[PBEsol] V2RhGa(100) surface (No. 139), thickness t = 6.2 Å: electronic density of states near the Fermi level (within about 0.2 eV) = 1.059 states/eV per atom